Calculated properties

| crystal | symmetry | system | method | remark | result |
|---|---|---|---|---|---|
| vitreous GeS2 | - | one CO molecule, at the TS, bottleneck of one cell, d(center–nearest atom) = 2.52 Å in the unperturbed host, guest–host d_min = 2.91 Å for C···S | r²SCAN+rVV10 | a learned potential made the glass; one of the path's saddles is unconfirmed, so the barrier may be too low | harmonic wavenumber of the guest with the glass held still (highest mode) 2120 cm-1; harmonic wavenumber of the guest with the glass held still (2nd highest mode) 220 cm-1; harmonic wavenumber of the guest with the glass held still (3rd highest mode) 160 cm-1; harmonic wavenumber of the guest with the glass held still (4th highest mode) 140 cm-1; harmonic wavenumber of the guest with the glass held still (5th highest mode) 100 cm-1 |
| Ir(MeCp)(chd) adsorbed on Ir(211) precovered with 7.7 NH per nm² | - | 1.82 nm² cell, chd: 1,3-cyclohexadiene | rev-vdW-DF2 | this method missed its lab check on clean surfaces; an adsorbate's ring lies on the surface, and has nearly left its metal; an adsorbed state may be short-lived; it binds differently on the clean surface | change in adsorption energy from the clean surface (positive if weaker) 3.11 eV |
| CoSi2 | #225 | fluorite structure, (111)[1-10] shear, other stress components relaxed | DFT (r2SCAN) | not checked against measurements; approximate; only a few wavevectors were tested | true stress at the first instability (by a soft phonon) 6.10 GPa; engineering shear strain at the first instability 10.9 % |
| a-Ga-Zn-O (cation ratio Ga:Zn = 5:1) | - | O atom (neighbours Ga at 1.87 Å (which has 4 O), Ga at 1.87 Å (4 O), Zn at 1.97 Å (4 O); 2.53 Å from the defect) at an O vacancy (charge 0; the missing O was bonded to 2 Ga and 1 Zn; nearest metals Ga at 1.4 Å, Ga at 1.6 Å, Zn at 2.3 Å, Ga at 2.8 Å and Ga at 3.2 Å) | LAK with a full core hole on r²SCAN geometries | such values missed their lab check; a learned potential made the glass | shift of the onset of the O K-edge absorption (relative to the same atom without the defect) 0.27 eV; shift of the centroid of the O K-edge absorption (relative to the same atom without the defect) -0.28 eV |
| the aqueous cleavage of the Si-Cl bond of Si(SiH3)3-Cl (a cluster model of silicon after a halogen's etch) by HF | - | 3 further explicit waters, etchant at 1 mol/L, associative path | DLPNO-CCSD(T)/CBS//B3LYP-D4 plus ωB97M-V/SMD solvation | this method missed its lab check; no saddle was found, so a constrained structure stands in for it | Gibbs energy of the second transition state relative to the separated reactants (Si-Cl breaks, 25 °C) 24.6 kJ/mol |
| monoclinic ZrO2 | - | Ni_Zr defect, charge 0, spin 1, about C1 symmetry, nucleus: O with 1 Ni at 1.87 Å and 2 Zr at 2.06 to 2.14 Å, 1.87 Å from the atom with the most spin | r²SCAN on HSE06 geometries | a lower, rearranged state exists; in a test radical the isotropic part was over 25% off the all-electron value | isotropic ¹⁷O hyperfine coupling a -3.76 MHz; axial ¹⁷O hyperfine coupling b (A∥ = a + 2b) 2.19 MHz |
| bixbyite Sc2O3 | - | N_i defect | r²SCAN with HSE06 band edges | a lower state may be missing | zero phonon line (electron capture at charge 0) 2.93 eV; relaxation energy (electron capture at charge 0) 1.10 eV; mean phonon energy (electron capture at charge 0) 94 meV; lower bound on the Huang Rhys factor (electron capture at charge 0) 11.7; classical barrier to nonradiative capture (electron capture at charge 0) 0.76 eV; emission width at 300 K (electron capture at charge 0) 0.78 eV |
| surface-hydroxylated m-HfO2(-111) (2.3 OH_t and 2.3 OH_br per nm²) | - | surface O atom (bonded to H and Hf, and to Si of the adsorbate; donating an H bond to O; 0.2 Å above the adsorbate-free surface's top heavy atom) beside intact adsorbed SiI4, θ = 0.76 nm⁻² | PBEsol ΔSCF on r²SCAN+rVV10 geometries | its lab check passed, but had no case like this; partly dissociated, with a bond stretched by over 18%; at best metastable, as a reacted form is lower | core-level O 1s binding energy (from the vacuum level of the adsorbate-free surface, calibrated to one measured line) 537.66 eV; core-level O 1s binding-energy shift (relative to the substrate's own line) 2.32 eV |
| amorphous InGaZnO_x (In/Ga/Zn molar ratio 1/1/2) | - | Ga atom (neighbours O at 1.81, 1.86, 1.87 and 1.88 Å; nearest metal Ga at 3.06 Å; 2.45 Å from the defect) at interstitial H (charge +1; as a hydroxyl; nearest metals Ga at 2.5 Å, Zn at 2.6 Å, Ga at 2.7 Å, In at 2.7 Å and In at 2.8 Å) | HSE06 ΔSCF on r²SCAN geometries | not checked against measurements; a learned potential made the glass; includes a lasting rearrangement of the glass; without the cell's charged background, about 0.2 eV higher per unit of positive charge | core-level Ga 2p binding-energy shift (relative to its element's mean in the defect-free film) 0.52 eV |
| the gas-phase protolysis RhCl(PF3)2 + (CH3)3CNH2 → Rh((CH3)3CNH)(PF3)2 + HCl | - | - | PW6B95-D3(BJ)//ωB97X-D3(BJ) | the same calculation in ωB97M-V missed its lab check on transition metals' reaction enthalpies | reaction enthalpy at 298 K 68.7 kJ/mol |
| BN | #216 | (C_N + V_B) complex, charge -2, C3v symmetry, atom: the defect's C, with 3 B as neighbours | HSE06 at r²SCAN's lattice | - | single-atom (Einstein) wavenumber (stiffest axis, with all other atoms held) 977 cm-1 |
| T-phase (P42/nmc) Hf0.5Zr0.5O2 (101) film with 6 layers of metal ions and vacuum on both sides | - | Miller indices w.r.t. a = 3.6, b = 3.6, c = 5.2 Å, alternating Hf/Zr planes, clean, 1 V_O and 1 Ba_Hf per 45 Å², subsurface dopants (cation layer 2) | r²SCAN on r²SCAN+rVV10 geometries | the same calculation in r2SCAN+rVV10 missed its lab check; the doped film is only metastable; includes the doped film's leaving its phase with the dopants in the middle | segregation energy from the film's middle (negative if favorable) -0.109 eV per Ba |
| zircon-type ZrSiO4 | - | (Al_Si + V_O) complex, charge +2, spin 1/2, about C1 symmetry, nucleus: O with 2 Zr at 2.18 to 2.24 Å and 1 O at 2.45 Å, with the most spin | hybrid DFT (HSE06) | - | principal ¹⁷O hyperfine value (smallest in size) 91.2 MHz; principal ¹⁷O hyperfine value (middle in size) 92.5 MHz; principal ¹⁷O hyperfine value (largest in size) -306 MHz; core-polarization part of the isotropic ¹⁷O hyperfine coupling 114 MHz |
| the reactant complex of the gas-phase oxidative addition Rh(acac)(CO) + HF → RhH(acac)F(CO) | - | singlet; acac: acetylacetonate | ωB97X-D3(BJ) | - | F-H distance (bond that the reaction breaks) 0.96 Å; F-H Mayer bond order (bond that the reaction breaks) 0.88; Rh-F distance (bond that the reaction forms) 2.25 Å; Rh-F Mayer bond order (bond that the reaction forms) 0.26; Rh-H distance (bond that the reaction forms) 2.34 Å; Rh-H Mayer bond order (bond that the reaction forms) 0.00 |
| clean Pt(111) | - | Si atom (in Cl2Si; bonded to 2 Cl, and to 2 Pt of the surface) of reacted SiH2Cl2 (split into Cl2Si (on Pt) and 2 × H (on Pt)), θ = 0.94 nm⁻² | r²SCAN ΔSCF on r²SCAN+rVV10 geometries | not checked against measurements; other products may be lower | core-level Si 2p3/2 binding-energy shift (relative to Si bonded to 2 H and 2 Cl in gaseous SiH2Cl2, after adding the adsorbate-free surface's work function) -2.26 eV; initial-state part of the Si 2p3/2 shift (relative to Si bonded to 2 H and 2 Cl in gaseous SiH2Cl2, after adding the adsorbate-free surface's work function) 1.03 eV; final-state (screening) part of the Si 2p3/2 shift (relative to Si bonded to 2 H and 2 Cl in gaseous SiH2Cl2, after adding the adsorbate-free surface's work function) -3.29 eV |
| cleavage of the Si–O bond of Si(CH3)(OH)2–OSi(OH)3, a molecular model of a low-κ organosilicate dielectric, by a pair of HF molecules in water | - | 1 M pre-complexed etchant, +3 explicit H2O, associative route | PBE0-D3(BJ)/SMD//B3LYP-D4 | this method missed its lab check | Gibbs energy of the reactant complex relative to the separated reactants (25 °C) 10.4 kJ/mol; Gibbs energy of the first transition state relative to the separated reactants (Si-F forms, 25 °C) 68.7 kJ/mol; Gibbs energy of the intermediate relative to the separated reactants (adduct, 25 °C) 57.4 kJ/mol; Gibbs energy of the product complex relative to the separated reactants (25 °C) 5.0 kJ/mol |